Q: What does DFT-r2SCAN give for Pd6AgAu (#123)?
A: The mean atoms-in-molecules (AIM) charge on Pd is 0.00 e, the mean atoms-in-molecules (AIM) charge on Ag is 0.16 e and the mean atoms-in-molecules (AIM) charge on Au is -0.15 e.